Computed values

crystal & case & functional & remark & result \\
\hline
substrate-free HfO$_{2}$ film 5 cation layers thick, cut parallel to the (111) plane of the monoclinic P21/c crystal & each surface carrying 1 added NH$_{3}$ per 49 Å² & one-shot HSE06 on r2SCAN+rVV10 orbitals and geometries & not checked against measurements & surface energy (mean of both faces, relative to the crystal and free NH3 at 0 K) 0.90 J/m2; energy relative to the bulk monoclinic (P21/c) phase and free NH3 at 0 K 274.1 meV per cation; energy change from the bare film (per NH3 taken up, negative if favorable) -1.356 eV \\
+2 charge state of a peroxide created by self-trapping of holes in a-In-Ga-O (In-to-Ga ratio of 1 to 5) & within a few Å of an O site at E$_{V}$, original Ga–O bond distances 1.84/1.89/1.95 Å, E$_{F}$ = E$_{C}$, relative to the defect-free film & DFT-r2SCAN & a learned potential made the glass; not checked against measurements, and a related check on crystals missed; one site in one model & formation energy (charge +2) 3.62 eV \\